Simulation summary

r2SCAN+rVV10 run on non-crystalline Hf0.8Lu0.12Ti0.08O1.94 (remark: a learned potential made the glass) finished: minimum thermal conductivity at 300 K (Cahill-Pohl model) = 0.94 W/m-K, high-temperature amorphous limit of thermal conductivity (Cahill–Pohl) = 1.0 W/m-K, compressional wave velocity = 4.81 km/s, transverse sound velocity vt = 2.53 km/s
r2SCAN+rVV10 run on non-crystalline Si–B–C (10 at.% Si, 35 at.% B and 55 at.% C, 2.907 g/cc) (remark: a learned potential made the glass) finished: minimum thermal conductivity at 300 K (Cahill-Pohl model) = 1.9 W/m-K, high-temperature amorphous limit of thermal conductivity (Cahill–Pohl) = 4.0 W/m-K, compressional wave velocity = 12.7 km/s, transverse sound velocity vt = 7.47 km/s
r2SCAN+rVV10 run on amorphous Si64Zn23Zr13 oxide (remark: a learned potential made the glass) finished: minimum thermal conductivity at 300 K (Cahill-Pohl model) = 0.95 W/m-K, high-temperature amorphous limit of thermal conductivity (Cahill–Pohl) = 1.1 W/m-K, compressional wave velocity = 5.06 km/s, transverse sound velocity vt = 2.98 km/s
r2SCAN+rVV10 run on non-crystalline Ta0.94Ga0.06O2.44 (remark: a learned potential made the glass) finished: minimum thermal conductivity at 300 K (Cahill-Pohl model) = 0.73 W/m-K, high-temperature amorphous limit of thermal conductivity (Cahill–Pohl) = 0.78 W/m-K, compressional wave velocity = 3.91 km/s, transverse sound velocity vt = 2.18 km/s
r2SCAN+rVV10 run on non-crystalline Hf0.46Al0.44La0.05Si0.05O1.755 (remark: a learned potential made the glass) finished: minimum thermal conductivity at 300 K (Cahill-Pohl model) = 1.1 W/m-K, high-temperature amorphous limit of thermal conductivity (Cahill–Pohl) = 1.2 W/m-K, compressional wave velocity = 5.40 km/s, transverse sound velocity vt = 2.92 km/s
r2SCAN+rVV10 run on non-crystalline Hf0.33La0.26Al0.24Y0.17O1.665 (remark: a learned potential made the glass) finished: minimum thermal conductivity at 300 K (Cahill-Pohl model) = 0.90 W/m-K, high-temperature amorphous limit of thermal conductivity (Cahill–Pohl) = 1.0 W/m-K, compressional wave velocity = 5.07 km/s, transverse sound velocity vt = 2.60 km/s
r2SCAN+rVV10 run on non-crystalline Ge0.38Sb0.19S0.43 (remark: a learned potential made the glass; its conductivities tend to be high) finished: minimum thermal conductivity at 300 K (Cahill-Pohl model) = 0.42 W/m-K, high-temperature amorphous limit of thermal conductivity (Cahill–Pohl) = 0.43 W/m-K, compressional wave velocity = 3.16 km/s, transverse sound velocity vt = 1.78 km/s
r2SCAN+rVV10 run on non-crystalline B-H-N (35 at.% H and 26 at.% N, balance B, 2.630 g/cc) (remark: a learned potential made the glass; the glass is under strong stress) finished: minimum thermal conductivity at 300 K (Cahill-Pohl model) = 2.1 W/m-K, high-temperature amorphous limit of thermal conductivity (Cahill–Pohl) = 5.4 W/m-K, compressional wave velocity = 13.5 km/s, transverse sound velocity vt = 7.75 km/s